Formula  Space group  Method  Remark  Formation energy referenced to the P4/nmm phases of BaRuPF and BaRuAsF [meV/atom]
Ba2Ru2AsPF2  Imma  OFR2  doubtful: it includes the strain energy of another functional's geometry  -0.931